[r2SCAN+rVV10] Ba₃AlP₃ (space group Cmce, #64): elastic shear modulus = 21 GPa, Young's modulus = 54 GPa
[r2SCAN+rVV10] SrCuSF (space group P4/nmm, #129): elastic shear modulus = 39 GPa, Young's modulus = 101 GPa
[r2SCAN] MnCoGa (space group P4/mmm, #123): elastic shear modulus = 73 GPa, Young's modulus = 182 GPa
[r2SCAN] Nb₄CoSi (space group P4/mcc, #124): elastic shear modulus = 109 GPa, Young's modulus = 276 GPa
[r2SCAN+rVV10] K2GeH6 (space group Fm-3m): elastic shear modulus = 13 GPa, Young's modulus = 31 GPa
[r2SCAN+U] Ca₃Fe₂Zr₂SiO₁₂ (space group I4₁/acd, #142): elastic shear modulus = 65 GPa, Young's modulus = 166 GPa
[r2SCAN] ZnGaAlTe₄ (space group I4̄, #82): elastic shear modulus = 22 GPa, Young's modulus = 55 GPa
[r2SCAN] NaCdSbS₃ (space group C2/c, #15): elastic shear modulus = 15 GPa, Young's modulus = 37 GPa
[r2SCAN+rVV10] Te-I: elastic shear modulus = 16 GPa, Young's modulus = 39 GPa; vs experimental value: shear modulus = 16 GPa (trigonal), Young's modulus = 41.3 GPa
[r2SCAN] Sc₂Sn₂O₇ (space group P2₁/c, #14): elastic shear modulus = 51 GPa, Young's modulus = 135 GPa
[r2SCAN] Li₁₁TiSb₅ (space group Cm, #8): elastic shear modulus = 24 GPa, Young's modulus = 58 GPa
[r2SCAN+rVV10] SiSe (space group Cmc2₁, #36): elastic shear modulus = 21 GPa, Young's modulus = 51 GPa
[r2SCAN] MoMn₃B₄ (space group Pmm2, #25): elastic shear modulus = 192 GPa, Young's modulus = 460 GPa
[r2SCAN+rVV10] CdSnBi2 (space group I-42d): elastic shear modulus = 14 GPa, Young's modulus = 36 GPa
[r2SCAN] ScZr4N5 (space group C2/m): elastic shear modulus = 164 GPa, Young's modulus = 406 GPa
[r2SCAN+U] Li₂NiSiO₄ (space group Pmn2₁, #31): elastic shear modulus = 52 GPa, Young's modulus = 133 GPa